Computed values

With DFT-LDA, we obtain for a monolayer of Ga<sub>2</sub>SeTe<sub>2</sub> adopting the α-In<sub>2</sub>Se<sub>3</sub> structure, layer sequence Te–Ga–Te–Ga–Se from top to bottom (the polar form is the one with its fourfold metal below, in a form with sixfold metals and the middle anion off-centre, on its own relaxed lattice) (remark: not checked against measurements; rough, as the gap is nearly or fully closed; the gap closes away from the polar form, so it's sensitive to the k-mesh) an E − E<sub>polar</sub> of 43.24 meV per 5-atom cell.
Calculations on a monolayer of Ga<sub>2</sub>Se<sub>2</sub>Te adopting the α-In<sub>2</sub>Se<sub>3</sub> structure, layer sequence Se–Ga–Te–Ga–Se from top to bottom (in a form with sixfold metals and the middle anion centred (AbCaB), on the polar form's lattice) with r2SCAN+rVV10 (remark: not checked against measurements; rough, as the gap is nearly or fully closed; the gap closes away from the polar form, so it's sensitive to the k-mesh; the polar form is unstable) yield an E − E<sub>polar</sub> of 192.53 meV per 5-atom cell.